Simulation summary

orthorhombic dipotassium disulfide in Immm was studied in HSE06, where its theoretical minimum direct energy gap equals 2.976 eV.
hexagonal PdAlO₂ in P6₃/mmc was studied in PBEsol (remark: without LO-TO splitting), where its ω_max(Γ) equals 775 cm^-1.
tetragonal Mg₂GeSiSb₄ in I-4 was studied in r²SCAN, where its formation energy per atom equals -0.13 eV atom⁻¹.
MgAgI3 in R-3 was studied in r2SCAN+D3(BJ) (remark: without LO-TO splitting), where its ω_max(Γ) equals 234 cm^-1.
Within LDA, orthorhombic Mg₂Hf₅Zr₃Zn₂ in Imm2 is found to have an average DOS within approximately ±0.4 eV of the Fermi level of 0.870 states/eV per atom.
Within r²SCAN, trigonal Mg₃Hg₃S₄Te₂ in P3m1 is found to have a V/N of 27.7 Å³/atom.
NbMo2Pt in P4/mmm was studied in r²SCAN, where its V/N equals 16.0 Å³/atom.
tetragonal Ti₄C in I4₁/amd was studied in PET-OMat-S (machine-learned potential), where its modulus of rigidity (Hill average) equals 60.59 GPa, its Young's modulus (Voigt–Reuss–Hill average) equals 158.7 GPa, its single-crystal elastic constant C11 equals 256.5 GPa, its single-crystal elastic constant C12 equals 81.64 GPa, its single-crystal elastic constant C13 equals 92.03 GPa and its single-crystal elastic constant C33 equals 207.3 GPa.
Within r²SCAN, Rb3CdH5 in I4/mcm is found to have a formation energy per atom of -0.25 eV atom⁻¹.
Within PET-OMat-S (machine-learned potential), TiNb2TaC4 in Pmm2 (remark: without LO-TO splitting) is found to have an ω_max(Γ) of 651 cm^-1.
orthorhombic Ca₆PtAg in Amm2 was studied in HSE12+SOC, where its average DOS within approximately ±0.2 eV of the Fermi level equals 0.550 states/eV per atom.
Within PBEsol, tetragonal Pt₄Ag₆LiAu in I4/mmm (remark: doubtful) is found to have an average DOS within approximately ±0.4 eV of the Fermi level of 0.479 states/eV per atom.